Si (space group Fd-3m), cleavage through a sheet of interstitial Fe in the (111) plane, 1.95 Fe per nm² or 1 per 4 primitive cells of the plane, neutral cell, cut between atomic planes 2.36 Å apart | r²SCAN+rVV10 on r²SCAN geometries (remark: not checked against measurements) | change in the rigid work of separation per Fe atom (from the pure crystal's): -0.86 eV | peak traction (in rigid separation, estimated at r2SCAN's peak opening): 20.2 GPa | relative change in the peak traction (from the pure crystal's, estimated at r2SCAN's peak opening): -11.2 %